Simulation summary

Task: estimate the PBEsol ΔSCF on r2SCAN+rVV10 geometries result for a Co atom (in C6H5CoO; bonded to 6 C, and to 2 Ir of the surface) of reacted CoCp(CO)2 (split into C6H5CoO (on Ir) and CO (on Ir)) on O-covered Ir(111) (0.25 ML, fcc sites, 2×2) (adsorbed at a surface density of 0.98 × 10¹⁴ per cm²) (remark: not checked against measurements; other products may be lower; less sure for a transition metal in a compound).
Answer: core-level Co 2p3/2 binding-energy shift (relative to Co bonded to 7 C in gaseous CoCp(CO)2, after adding the adsorbate-free surface's work function) -1.82 eV

Task: estimate the RPBE ΔSCF on r2SCAN+rVV10 geometries result for a surface Co atom (bonded to 9 Co, and to O of the adsorbate; 0.1 Å above the adsorbate-free surface's top heavy atom; one of 3 alike) beside intact adsorbed O2 on clean Co(0001) surface (adsorbed at a surface density of 1.19 × 10¹⁴ per cm²) (remark: at best metastable, as a reacted form is lower; about the mean of a spin-split line).
Answer: core-level Co 2p3/2 binding-energy shift (relative to the substrate's own line) -0.06 eV

Q: What does PBEsol ΔSCF on r2SCAN+rVV10 geometries give for a Co atom (in C4CoO4; bonded to 4 C, and to Si of the surface; Co-C 1.75 to 2.02 Å, Co-surface Si 2.28 Å) of reacted Co2(CO)8 (split into 2 × C4CoO4 (on Co and Si)) on clean CoSi$_2$(111) surface with Si–Co–Si trilayer termination (adsorbed at a surface density of 0.91 × 10¹⁴ per cm²) (remark: its lab check passed, but had no case like this; other products may be lower; less sure for a transition metal in a compound)?
A: The core-level Co 2p3/2 binding-energy shift (relative to the substrate's own line) is 1.11 eV.

Q: What does r2SCAN ΔSCF on r2SCAN+rVV10 geometries give for a Co atom (in C10H10Co2O4; bonded to 4 C, and to 3 Rh of the surface) of reacted dicobalt hexacarbonyl tert-butylacetylene (split into C10H10Co2O4 (on Rh) and 2 × CO (on Rh)) on clean Rh(111) surface (adsorbed at a surface density of 1.01 × 10¹⁴ per cm²) (remark: not checked against measurements; other products may be lower; less sure for a transition metal in a compound)?
A: The core-level Co 2p3/2 binding-energy shift (relative to Co bonded to 5 C and Co in gaseous CCTBA, after adding the adsorbate-free surface's work function) is -2.92 eV, the initial-state part of the Co 2p3/2 shift (relative to Co bonded to 5 C and Co in gaseous CCTBA, after adding the adsorbate-free surface's work function) is -0.67 eV and the final-state (screening) part of the Co 2p3/2 shift (relative to Co bonded to 5 C and Co in gaseous CCTBA, after adding the adsorbate-free surface's work function) is -2.25 eV.